gallium zinc oxide (amorphous, 1 Ga per 5 Zn), Zn atom (bonded to 5 O at 2.01 to 2.11 Å), defect-free, melt-quenched sample 2
functional: r²SCAN with semicore states
remark: such values missed their lab check; a learned potential made the glass
nuclear quadrupole coupling constant C_Q of ⁶⁷Zn: 15.7 MHz

a-InGaZnO (In:Ga:Zn = 1:1:2), Zn atom (bonded to 5 O at 2.06 to 2.15 Å), defect-free, melt-quenched sample 3
functional: HSE06 on r²SCAN geometries
remark: such values missed their lab check; a learned potential made the glass
nuclear quadrupole coupling constant C_Q of ⁶⁷Zn: 12.2 MHz